First-principles data

- MoLiS<sub>2</sub> (space group P-1, #2): r2SCAN stiffness matrix element C<sub>24</sub> -2.5 GPa, stiffness matrix element C<sub>25</sub> -3.7 GPa, stiffness matrix element C<sub>26</sub> -0.8 GPa, stiffness matrix element C<sub>34</sub> -1.0 GPa, stiffness matrix element C<sub>35</sub> 2.5 GPa, stiffness matrix element C<sub>36</sub> 0.9 GPa
- Cu<sub>2</sub>PO<sub>4</sub>F (space group C2/c, #15): r2SCAN shifted to the HSE06 gap real part of the refractive index at 589 nm with the electric field 57° off the a axis 1.83, refractive index at 589 nm at 27° to the c axis 1.85, refractive index at 589 nm nearly normal to the ac plane 1.88
- AlFe (space group P4/mmm, #123): r2SCAN R(450 nm) 44 %, R(550 nm) 46 %, R(633 nm) 47 %, R(650 nm) 47 %
- Y4Mg3Ru2 (space group P2/m): r2SCAN hyperbolic spectral bandwidth Δ(ħω) 0.00 eV, average interband ε₂ between 800 and 2500 nm 38
- K3Na2TlBr6 (space group C2/m): r2SCAN+rVV10 E<sub>f</sub> -1.72 eV/atom
- C<sub>4</sub>H<sub>8</sub>ClN<sub>3</sub>O (space group P2<sub>1</sub>/c, #14): r2SCAN+rVV10 C 2p PDOS per atom integrated over occupied states 2.4, occupied C 2p band centre relative to the VBM -5.54 eV, H 1s PDOS per atom integrated over occupied states 0.6, occupied H 1s band centre relative to the VBM -5.82 eV, O 2p PDOS per atom integrated over occupied states 4.6, occupied O 2p band centre relative to the VBM -3.02 eV
- MoPd3 (space group Pmmn): r2SCAN average Bader charge of Mo 1.05 e, average Bader charge of Pd -0.35 e
- In<sub>4</sub>Ni<sub>2</sub>Tm<sub>5</sub> (space group Pbam, #55): r2SCAN principal component of the electric field gradient at the nickel site 5.00 ×10²¹ V/m², EFG asymmetry (Ni) 0.35, unsigned quadrupole coupling constant (QCC) of Ni 19.6 MHz, maximum nickel nuclear quadrupole resonance (NQR) frequency 10.0 MHz
- LuAgRb<sub>2</sub>F<sub>6</sub> (space group I4/m, #87): r2SCAN E<sub>f</sub> -3.18 eV/atom
- CrAl<sub>2</sub>AcO<sub>6</sub> (space group C2/c, #15): r2SCAN+U d<sub>NN</sub>(Al–O) 1.75 Å, d<sub>NN</sub>(Cr–O) 2.01 Å, d<sub>NN</sub>(Ac–O) 2.56 Å
- Ag<sub>2</sub>CuCa<sub>5</sub> (space group Pbam, #55): r2SCAN Drude plasma energy ħΩ_p 3.14 eV, √⟨v_F²⟩ 4.29 ×10⁵ m/s, interconnect figure of merit ρλ 22.6 ×10⁻¹⁶ Ω m², smallest intraband plasma frequency 2.88 eV, maximum Drude plasma frequency 3.44 eV, ρ × λ (best axis) 18.8 ×10⁻¹⁶ Ω m²
- Sn<sub>3</sub>Nb<sub>12</sub>Te (space group Pmmm, #47): r2SCAN average Bader charge of Nb 0.34 e, average Bader charge of Sn -0.96 e, average Bader charge of Te -1.18 e
- Tb<sub>2</sub>Cs<sub>3</sub>Br<sub>9</sub> (space group R-3c, #167): r2SCAN+rVV10 Cs 5p PDOS per atom integrated over occupied states 6.0, occupied Cs 5p band centre relative to the VBM -6.54 eV, Tb 5d PDOS per atom integrated over occupied states 1.8, Br 4p PDOS per atom integrated over occupied states 5.5, occupied Br 4p band centre relative to the VBM -1.16 eV
- Pt2Sn3 (space group P63/mmc): r2SCAN Pt 5d projected DOS at the Fermi level (states/eV per Pt atom) 0.19, Sn 5s projected DOS at the Fermi level (states/eV per Sn atom) 0.082, Sn 5p projected DOS at the Fermi level (states/eV per Sn atom) 0.25
- Zr2Mn3Fe (space group Ama2): r2SCAN net spin moment 0.00 μB per atom
- Al<sub>3</sub>RhMg<sub>2</sub> (space group P6<sub>3</sub>/mmc, #194): r2SCAN bulk modulus K 99 GPa